DFT results

At the r2SCAN+U level, YMnF7 (P21/c, #14) shows a nearest neighbours (Mn–F) of 1.80 Å and a nearest neighbours (Y–F) of 2.16 Å.
According to r2SCAN meta-GGA, ZrTiMoCu (F-43m, #216) has a nearest neighbours (Ti–Mo) of 2.77 Å and a nearest neighbours (Zr–Cu) of 2.77 Å.
At the r2SCAN meta-GGA level, Sr4Cu (I4/m, #87) shows a nearest neighbours (Sr–Cu) of 3.34 Å.
At the r2SCAN meta-GGA level, LuVO4 (P4/nbm) shows a nearest neighbours (V–O) of 1.73 Å and a nearest neighbours (Lu–O) of 2.32 Å.
At the r2SCAN meta-GGA level, Sr2PtZn3Ga4 (P-4m2, #115) shows a nearest neighbours (Pt–Ga) of 2.54 Å, a nearest neighbours (Zn–Ga) of 2.54 Å and a nearest neighbours (Sr–Zn) of 3.32 Å.
According to r2SCAN meta-GGA, YPa2S3 (I4/mmm, #139) has a nearest neighbours (Y–S) of 2.71 Å and a nearest neighbours (Pa–S) of 2.75 Å.
At the r2SCAN meta-GGA level, Ag3SiCl2F6 (C2/m, #12) shows a nearest neighbours (Si–F) of 1.68 Å and a nearest neighbours (Ag–Cl) of 2.45 Å.
According to r2SCAN meta-GGA, K2NaFeH6 (C2/c, #15) has a nearest neighbours (Fe–H) of 1.62 Å, a nearest neighbours (Na–H) of 2.34 Å and a nearest neighbours (K–H) of 2.76 Å.